DFT results

1. γ-Si3N4: DD-r2SCANH DD-r²SCANH Eg(min. direct) − Eg(fundamental) 0.03 eV
2. Cd3Zn7Al4Se15 (space group P1): DD-r2SCANH with spin-orbit coupling DD-r²SCANH Eg(min. direct) − Eg(fundamental) 0.06 eV
3. LiCuMgSe2 (space group P3m1): DD-r2SCANH with spin-orbit coupling DD-r²SCANH Eg(min. direct) − Eg(fundamental) 0.00 eV
4. CaHgTe2 (space group C2/m): DD-r2SCANH with spin-orbit coupling DD-r²SCANH Eg(min. direct) − Eg(fundamental) 0.03 eV
5. RuInSi2P5 (space group P1): DD-r2SCANH with spin-orbit coupling DD-r²SCANH Eg(min. direct) − Eg(fundamental) 0.16 eV
6. Cd3ZnTe4 (space group I-42m): DD-r2SCANH with spin-orbit coupling DD-r²SCANH Eg(min. direct) − Eg(fundamental) 0.00 eV
7. KLiTlGaF6 (space group F-43m): DD-r2SCANH with spin-orbit coupling DD-r²SCANH Eg(min. direct) − Eg(fundamental) 0.08 eV
8. TaVO5 (space group P4/n): DD-r2SCANH with spin-orbit coupling DD-r²SCANH Eg(min. direct) − Eg(fundamental) 0.12 eV
9. CdIn2Te4 (space group I-42m): DD-r2SCANH with spin-orbit coupling DD-r²SCANH Eg(min. direct) − Eg(fundamental) 0.00 eV
10. Ga2Ge2O7 (space group P21/c): DD-r2SCANH with spin-orbit coupling DD-r²SCANH Eg(min. direct) − Eg(fundamental) 0.00 eV
11. InO (space group I4/mmm): DD-r2SCANH with spin-orbit coupling DD-r²SCANH Eg(min. direct) − Eg(fundamental) 0.00 eV
12. HgCd2O3 (space group R-3m): DD-r2SCANH with spin-orbit coupling DD-r²SCANH Eg(min. direct) − Eg(fundamental) 0.17 eV